Computed values

- tetragonal Ni6FeMn (space group P4/mmm): MEAM (force field) VRH shear modulus G 81.32 GPa, E_Hill 212.3 GPa, elastic stiffness c11 256.1 GPa, elastic stiffness c12 143.9 GPa, elastic stiffness c13 142.6 GPa, elastic stiffness c33 262.9 GPa
- cubic cadmium pyrotantalate (space group Fd-3m): GGA-PBE calculated density 8.017 g/cm³, avg. NN distance rNN 2.063 Å, lattice parameter along the a axis 10.50 Å, average distance from the Ta site to its 6 nearest neighbors 1.985 Å [lab value: a = 10.376 Å (cubic, romeite type)]
- orthorhombic Zn3STe2 (space group C222), +2.4% biaxial strain in (001), no Poisson relaxation: GGA-PBEsol theoretical direct gap Eg,dir 0.946 eV
- fluorite-type SnO2 (space group Fm-3m): vdW-DF-cx bulk modulus B 190 GPa [lab value: SnO2 (rutile, P42/mnm): bulk modulus 218 GPa (K' fixed at 7)]
- half-Heusler NiLuSb (space group F-43m), +1.2% (111) biaxial strain: PBE0 theoretical energy band gap 0.94 eV
- tetragonal AlW2 (space group P42/mnm): MACE-MPA-0 (machine-learned potential) elastic stiffness c44 82.33 GPa
- Cs2KInI6 (space group Fm-3m), +2.4% biaxial strain in the (001) plane: r²SCAN electron band mass 0.38 m₀
- cubic V2Y2O7 (space group Fd-3m): r²SCAN magnetic moment per atom 0.18 μB/atom